r²SCAN run on UCoP2 (P4/nmm) finished: ħω_p (intraband, unscreened) = 3.27 eV, minimum unscreened ħω_p over polarizations = 1.30 eV, first (lowest) plasmon energy = 18.19 eV, solar absorptance at zero transmittance = 46 %, daylight transmission at 10 nm thickness = 24 %, bandwidth of hyperbolic dispersion = 0.00 eV